Simulation summary

[transition-state theory on r2SCAN+rVV10] amorphous SiO₂ film surface with an areal OH density of 4.1/nm², HfI4 adsorbed on a full inhibitor layer of acetic acid (bound by AcOH + OH* → C2H3O2* + H2O; 3.4 per nm²), 1.45 nm² supercell (remark: not checked against measurements; one patch of a glass that a learned potential made; the slab has a lower form; with estimated vibrations): Arrhenius activation energy of molecular desorption at 250 °C = 1.45 eV, log10 of the frequency factor for molecular desorption in s⁻¹ at 250 °C = 17.7, decadic logarithm of the molecular desorption rate constant in s⁻¹ at 150 °C = 0.4, decadic logarithm of the molecular desorption rate constant in s⁻¹ at 250 °C = 3.7, decadic logarithm of the molecular desorption rate constant in s⁻¹ at 350 °C = 5.9